First-principles data

Within DFT (PBEsol), Y₃Ru₂In in No. 123 (under biaxial strain of +2% in the (110) plane) (remark: without LO-TO splitting) is found to have a highest zone-center phonon of 212 cm⁻¹. SnGeSi in No. 164 (under +1.8% shear between [11-20] and [1-100]) was studied in r2SCAN meta-GGA (remark: without LO-TO splitting), where its highest zone-center phonon equals 423 cm⁻¹. Within r2SCAN meta-GGA, HfTiSi in I4/mmm (remark: without LO-TO splitting) is found to have a highest zone-center phonon of 351 cm⁻¹. Within DFT (PBEsol), ordered Cs₁.₅Na₁.₅P in No. 166 (remark: without LO-TO splitting) is found to have a highest zone-center phonon of 294 cm⁻¹. Within r2SCAN meta-GGA, La₃Se₂SF₃ in No. 155 (with the lattice vectors of Y₃Se₂SF₃) (remark: without LO-TO splitting) is found to have a highest zone-center phonon of 455 cm⁻¹. Be4SeTe3 in P-4m2 was studied in DFT-LDA (remark: without LO-TO splitting), where its highest zone-center phonon equals 568 cm⁻¹. Within r2SCAN+rVV10, Mo₃S₅Se in No. 146 (with the lattice vectors of Zr₃S₅Se) (remark: without LO-TO splitting) is found to have a highest zone-center phonon of 448 cm⁻¹. Within rev-vdW-DF2, 1T-TaSe2 in P-3m1 (+1.6% uniaxial strain along [11-20]) (remark: without LO-TO splitting) is found to have a highest zone-center phonon of 259 cm⁻¹.